Calculated properties

| formula | system | theory | remark | thermochemical reaction threshold ΔE(0 K) [eV] |
|---|---|---|---|---|
| gas-phase dissociative attachment (e + SiH2(NCO) → NCO + SiH2⁻) | - | CCSD(T)//ωB97X-D3(BJ) | not checked against measurements | 2.90 |
| gas-phase electron-impact ion-pair formation e⁻ + (LiCl)2 → LiCl⁺ + LiCl⁻ + e⁻ | - | r2SCAN-D4//ωB97X-D3(BJ) | not checked against measurements | 11.17 |
| gas-phase dissociative electron attachment e⁻ + Ni(CO)3(CNMe) → Ni(CO)2(CNMe)⁻ + CO | CNMe: methyl isocyanide | r2SCAN-D4//ωB97X-D3(BJ) | not checked against measurements | 0.41 |
| gas-phase DEA pathway from W(CF3)F5 to the fragment anion CF3⁻ and its neutral counterpart WF5 | - | B2GP-PLYP-D3(BJ)//ωB97X-D3(BJ) | not checked against measurements | 0.09 |
| electron-impact fragmentation of HfCl2(OH) gas into the cation HfCl(OH)⁺ and the atomic anion Cl⁻ | - | B2GP-PLYP-D3(BJ)//ωB97X-D3(BJ) | not checked against measurements | 8.68 |
| electron-impact dissociative attachment of MoSF2 gas forming MoSF and F⁻ | - | PBE0-D3(BJ)//ωB97X-D3(BJ) | not checked against measurements | 1.99 |
| electron-attachment-induced fragmentation of vapor-phase GeHCl2 into GeCl2⁻ and neutral H | - | PBE0-D3(BJ)//ωB97X-D3(BJ) | not checked against measurements | -0.18 |
| gas-phase dissociative ionization e⁻ + AuMe(CO) → Au(CO) + CH3⁺ + 2 e⁻ | - | ωB97M-V//ωB97X-D3(BJ) | not checked against measurements | 13.23 |
| Cl-atom loss on electron ionization of gaseous ZrCl4 (products: ZrCl3⁺ + Cl + 2 e⁻) | - | r2SCAN-D4//ωB97X-D3(BJ) | not checked against measurements | 12.72 |
| the gas-phase dissociative electron attachment e⁻ + ZnMe(OMe) → ZnMe⁻ + OCH3 | - | CCSD(T)//ωB97X-D3(BJ) | not checked against measurements | 3.04 |
| F-atom loss on electron ionization of gaseous C2F3Br (products: CF2CBr⁺ + F + 2 e⁻) | parent molecule: bromotrifluoroethylene | B2GP-PLYP-D3(BJ)//ωB97X-D3(BJ) | this method's mean absolute error is over its lab check's limit; a ground state's spin is unsure | 14.14 |
| the gas-phase dissociative electron attachment e⁻ + AlMe2(dmp) → AlMe2⁻ + dmp | dmp: 3-dimethylaminopropyl | PBE0-D3(BJ)//ωB97X-D3(BJ) | not checked against measurements | 3.41 |